Calculated properties

rev-vdW-DF2 gives SiHI2 adsorbed on Ru/Si-terminated CsCl-type RuSi(110) precovered with 6.2 CO per nm² (A = 0.97 nm²) a q_Bader(ads) of 0.13 e, an adsorption-induced work function change of -0.20 eV and a highest harmonic vibrational frequency of the adsorbate of 2125 cm-1. r2SCAN+rVV10 predicts that a C atom (bonded to O and 2 C; one of 2 alike) of intact adsorbed acetylacetone (enol) on F-terminated amorphous HfO2 (6.7 F nm⁻²) (adsorption density 0.84 nm⁻²) (remark: one small patch, and a learned potential made the glass; the surface is metastable, as it has a lower form) has a C–O bond length of 1.33 Å, a smallest bonded C–C distance of 1.38 Å, a length of the longest carbon–carbon bond of 1.48 Å and a height above the topmost non-hydrogen atom of the adsorbate-free surface of -0.5 Å. r2SCAN meta-GGA gives Sn migration by the vacancy mechanism in MoP (space group P-6m2) (on Mo's site, paired with a vacancy of Mo) (remark: not checked against measurements; a structure wasn't relaxed in its final electronic state; an upper bound; activation energies built on it missed their lab check) a migration barrier within the (001) plane of 3.77 eV, an upper bound on the barrier to 3D long-range migration, E_m of 4.52 eV and a highest saddle-point energy for solute jumps, relative to the most stable solute–vacancy pair of 0.62 eV. HSE06-D3(BJ)//r2SCAN+rVV10 predicts that the etch step (*N)(*O)2SiF + HCl(g) → (*N)(*O)SiClF + *OH (HCl breaking the Si-O back bond) on amorphous Si2N2O surface bearing 1.7 NH2 groups, 3.4 OH groups and 3.4 NH groups per square nanometer (at the reacting Si, whose initial neighbours F, O, O and N sit at 1.59, 1.62, 1.62 and 1.70 Å, with cleavage of the 1.62 Å bond, lateral cell area 1.18 nm²) (remark: r2SCAN+rVV10 missed its lab check on barriers; its edge-sharing tetrahedra may be unusually reactive; one patch of a glass that a learned potential made; one site of one small amorphous model; the surface is metastable, as it has a lower form) has a transition-state energy minus the sum of the isolated reactant energies of 0.61 eV and a reverse activation energy of 0.43 eV. DD-RSH-CAM gives a vanadium substitutional on strontium in cubic strontium titanate (space group Pm-3m, #221) (remark: less sure for a partly filled d or f shell; this method missed its lab check) a (2+/3+) defect level above the top of the valence band of 1.49 eV, a (2+/3+) defect level below the bottom of the conduction band of 2.78 eV, a (1+/2+) defect level above the top of the valence band of 1.80 eV, a (1+/2+) defect level below the bottom of the conduction band of 2.47 eV, a (0/1+) defect level above the top of the valence band of 3.18 eV and a (0/1+) defect level below the bottom of the conduction band of 1.08 eV. r2SCAN+rVV10 on rescaled PBEsol geometries gives a titanium nitride(223) slab (space group Fm-3m, #225) (unreconstructed stepped surface off Ti-terminated (111), next-to-lowest-energy edge termination in PBEsol with chemical potentials midway between the pure-element limits, lowest-CN atom Ti with 3 neighbours, 0.33 extra N atoms per step period beyond the bulk and terrace stoichiometry) (remark: not checked against measurements; run without spin, though a magnetic state lies lower) an electron work function of 4.4 eV. In experiments on TiN (Fm-3m), the work function is 3.9 eV (device electrode). PBEsol on HSE06 geometries gives a carbon substitutional on boron neighboring a carbon substitutional on boron in boron nitride (space group F-43m, #216) (charge -1, spin 1/2, about C1 symmetry, nucleus: B with 4 N at 1.55 to 1.61 Å, 2.65 Å from the atom with the most spin) (remark: this charge is never the stable one) an isotropic hyperfine parameter a for ¹¹B of 18.9 MHz, a ¹¹B anisotropic hyperfine constant b (A∥ = a + 2b) of 2.01 MHz and a Voronoi atomic spin population ρ of 0.018 electrons. harmonic transition-state theory on rev-vdW-DF2 predicts that the reaction chd* → cyclo[CH2CHCHCHCHCH]* + H* on Ir(111) precovered with 2.5 Me-amd per nm² (1.61 nm² cell, Me-amd: N,N'-dimethylacetamidinate, chd: 1,3-cyclohexadiene) (remark: this method missed its lab check on clean surfaces' barriers; any barrier to entering the layer is left out; may be too fast, as any rise to the separated fragments isn't counted) has a log10 of the unblocked reaction probability per gas-surface encounter at 300 °C (no blocking by the layer) of 0.0. r2SCAN on r2SCAN+rVV10 geometries predicts that a Ti atom (bonded to 4 O, and to N of the surface) of intact adsorbed Ti(OMe)4 on (0001) surface of β-Si3N4 with NH2 and NH coverages of 6.0 and 6.0 nm⁻² (adsorption density 0.67 nm⁻²) (remark: less sure, as electrons probably drifted into a level that the hole pulls down) has a Bader charge on Ti in the core-hole state, including the charge of the hole of 2.02 e and a change in adsorbate Bader electron population from the ground state to the core-hole state (overestimates electron transfer) of 0.25. PBEsol ΔSCF on r2SCAN+rVV10 geometries predicts that a Ti atom (in Cl2Ti; bonded to 2 Cl, and to 4 Pt of the surface) of the adsorbed product of the step TiCl3* → TiCl2* + Cl* (earlier: TiCl4 dissociates at its bond to Cl) on bare Pt(111) (coverage 0.94 per nm²) (remark: not checked against measurements; the program warned about the relaxation's electronic state; the product may have lower forms; less sure for a transition metal in a compound) has a Ti 2p3/2 BE shift from Ti with 4 bonded Cl neighbors in TiCl4 vapor (WF of the adsorbate-free surface added) of -3.67 eV. B3LYP-D4/C-PCM with no outer waters gives aqueous [Sc(H2PO4)2(H2O)4]⁺ (octahedral, singlet, ligand bound by 2 phosphoryl O, protonated at phosphoryl O ×4; ligand, in any protonation state: phosphate) a shortest Sc–O(phosphoryl) bond length of 2.018 Å, a longest Sc–O(phosphoryl) bond length of 2.026 Å, a shortest Sc–O_w bond distance of 2.155 Å and a longest Sc–O(aqua) distance of 2.192 Å. r2SCAN meta-GGA gives a Ga atom (bonded to 4 O; 3.96 Å from the defect) at interstitial H (charge -1; as H on metal; nearest metals Ga at 1.7 Å, Zn at 1.7 Å, Ga at 3.0 Å, Ga at 3.1 Å and Ga at 3.2 Å) in amorphous Ga-Zn oxide (Ga:Zn = 5:1) (remark: such values missed their lab check; a learned potential made the glass; usually not the lowest form at this charge; includes a lasting rearrangement of the glass) a ⁷¹Ga quadrupole coupling constant (C_Q) of 15.6 MHz and an electric-field-gradient (EFG) asymmetry η of 0.86. ωB97M-V/SMD//B3LYP-D4 gives the splitting of the silicon model compound Si(SiH3)F2-SiH3 at the Si-Si bond by the HF2⁻ anion in water (microsolvated by 4 extra waters, 1 mol/L etchant, associative route) (remark: this method missed its lab check) a maximum Gibbs energy rise from the reactants or any minimum to a later transition state at 25 °C of 50.2 kJ mol⁻¹, a log10 k (Eyring, per bond, k in s⁻¹, 25 °C, 1 M etchant) of 4.0 and a log10 k_Eyring (second order, per bond, k in L mol⁻¹ s⁻¹, dilute limit, 25 °C) of 4.3. HSE06 hybrid DFT gives interstitial C near the interface of SiO2 on 4H-SiC(1-100) (6.2 Å into the 4H-SiC from interface 2, bonded to 1 C + 2 Si at charge +2, bonded to 4 Si at charge -2) (remark: one site in one model; its depth differs with its charge; this method missed its lab check) a Fermi contact term of the C-13 hyperfine interaction on the highest-spin-density atom, charge state -1 of 43.7 MHz. RPBE//rev-vdW-DF2 predicts that the reaction SiCl3OH* → SiCl3* + OH* on Si-terminated Mo3Si(110) precovered with 11.8 O per nm² (1.35 nm² cell) (remark: the layer has a lower arrangement that the search missed; the surface itself rearranges; only an estimate, as no saddle converged) has a saddle-point energy with respect to the gaseous reactant of 2.42 eV and a transition-state destabilization relative to the clean surface, both energies referenced to the gas (positive = less stable) of 1.56 eV. r2SCAN on HSE06 geometries predicts that an yttrium substitutional on aluminum neighboring an yttrium substitutional on aluminum in α-alumina (charge +2, spin 1, about C1 symmetry, nucleus: O with 4 Al at 1.88 to 2.02 Å, 2.46 Å from the atom with the most spin) (remark: in a test radical the isotropic part was over 25% off the all-electron value) has an isotropic ¹⁷O HFCC of -9.74 MHz and an anisotropic ¹⁷O hyperfine coupling constant b (A∥ = a + 2b) of -10.8 MHz. transition-state theory on RPBE with PBEsol's prefactor gives one adsorbed Ni atom on a (111)-oriented Rh substrate compressed by 1.5% along both in-plane directions (remark: not checked against measurements; functionals disagree on its spin; only a scale, as the barrier is under 3 kT) a Γ_hop per path in the easiest direction at 400 °C of 2.1e+11 s⁻¹. ωB97M-V/SMD//B3LYP-D4 gives the second transition state in the aqueous oxidation of the In-As bond of In(OH)2(H2O)-AsH2 (a cluster model of InAs) by H2O2 (3 further explicit waters, etchant at 1 mol/L, multistep oxidation; at this point: In-As breaks) a Wiberg bond index of the In–As bond to the leaving group of 0.23, an IAO partial charge of the central In of 1.51 e and an IAO charge on the leaving As of 0.64 e. PBEsol on r2SCAN+rVV10 geometries predicts that an isolated GaN(100) slab of 8 cation planes built from the B1 (Fm-3m) phase (2 adsorbed H2O per face in a 2×2 cell (36 Å²)) (remark: not checked against measurements; it may have no barrier to the lower form; sensitive to the arrangement of H; only metastable) has an abs(E_vac(top face) − E_vac(bottom face)) of 0.00 eV. rev-vdW-DF2//r2SCAN+rVV10 gives the reaction 1/2 Br2(g) → Br(surface) on InP(110) surface carrying 1.4 adsorbed bromine atoms per nm², with no adsorbates beforehand (cell area 1.47 nm²) (remark: r2SCAN+rVV10 missed its lab check on metals) an avg. reaction energy, zero to current coverage of -1.34 eV. HSE06+D3(BJ) gives an S vacancy near the interface of amorphous Al2O3 on monolayer MoS2 (1.5 Å into the monolayer MoS2 from interface 2, total charge +1, reaction: H in the S vacancy → the vacancy + H on a nearby anion) (remark: one path at one site in one model; not checked against measurements) an activation energy of the forward reaction of 1.64 eV, a reverse activation energy of 3.01 eV and a reaction energy, ΔE of -1.37 eV. PBEsol on r2SCAN geometries predicts that titanium diffusing by the vacancy mechanism in rhodium silicide (space group Pnma, #62) (Rh-substitutional, in a pair with V_Rh, axes chosen so that c > a > b) (remark: the same calculation in r2SCAN missed its lab check; an upper bound) has an extrinsic diffusion activation energy (fixed vacancy concentration) of 2.75 eV. PBEsol on rescaled r2SCAN geometries gives P_i migration in AlTi2C (space group P6_3/mmc, #194) (remark: not checked against measurements) an activation barrier for 3D migration neglecting zero-point vibrational energy of 5.31 eV and a 3D diffusion barrier with r2SCAN zero-point correction of 5.30 eV. HSE06 on r2SCAN+rVV10 geometries predicts that Zn-substituted polar orthorhombic ZrO2 with Zn on 3.12% of cation sites and 1.56% of the O sites vacant to compensate it ((111)-oriented film at -2% epitaxial strain, biaxial, one Zr31ZnO63 special quasirandom structure, uniform switching in which polar layers become spacers and vice versa) (remark: not checked against measurements) has a ΔE_sw (switching barrier) of 32.5 meV per formula unit.